First-principles data

| formula | space group | functional | plasma frequency [eV] | rms Fermi velocity [×10⁵ m/s] | resistivity times mean free path [×10⁻¹⁶ Ω m²] | lowest plasma frequency [eV] | highest plasma frequency [eV] | resistivity times mean free path along best axis [×10⁻¹⁶ Ω m²] |
|---|---|---|---|---|---|---|---|---|
| Ag3Bi2SnSe6 | C2/m | r2SCAN | 2.62 | 5.82 | 42.3 | 2.34 | 2.92 | 34.5 |
| Mg-Ta-Pt compound MgTaPt2 | Pmm2 | r2SCAN | 5.35 | 5.63 | 10.5 | 4.88 | 6.15 | 8.20 |